Computed values

1. dried amorphous SiO2 substrate with exposed, strained silicon sites and 1.4 × 10¹⁴ free OH groups per cm², surface Si atom (bonded to 3 O, and to O of the adsorbate; 1.0 Å below the adsorbate-free surface's top heavy atom) beside reacted benzaldehyde (inserted into a surface Si-O bond), surface concentration Γ = 0.69 nm⁻²: r2SCAN+rVV10 (remark: one small patch, and a learned potential made the glass; the surface is metastable, as it has a lower form; other products may be lower) shortest Si–O bond 1.63 Å, longest Si–O bond 1.64 Å, substrate–adsorbate bond distance d(Si–O) 1.63 Å
2. hydroxylated m-HfO2(-111) slab with 2.3 singly coordinated and 2.3 bridge-bonded OH groups per nm² of surface, Si atom (in C5H13O2Si; bonded to 2 O and C, and to 2 O of the surface) of the adsorbed product of the step O-H* + Si(nPr)(OMe)3 → O-Si(nPr)(OMe)2* + MeOH, surface concentration Γ = 0.76 nm⁻²: r2SCAN+rVV10 (remark: the product may have lower forms) shortest Si–O bond 1.75 Å, longest Si–O bond 1.78 Å, d(Si–C) 1.90 Å, shortest Si(adsorbate)–O(surface) bond length 1.65 Å, Si-O bond length to surface (max) 1.86 Å, vertical offset Δz from the highest non-H atom of the pre-adsorption surface 0.5 Å
3. bare, unpassivated (110) NiAl, Si atom (bonded to 4 O, and to Ni of the surface) of intact adsorbed Si(OEt)4, surface concentration Γ = 1.08 nm⁻²: r2SCAN+rVV10 (remark: partly dissociated, with a bond stretched by over 18%) shortest Si–O bond 1.66 Å, longest Si–O bond 1.95 Å, distance from adsorbate Si to the bonded surface Ni atom 2.21 Å, vertical offset Δz from the highest non-H atom of the pre-adsorption surface 2.0 Å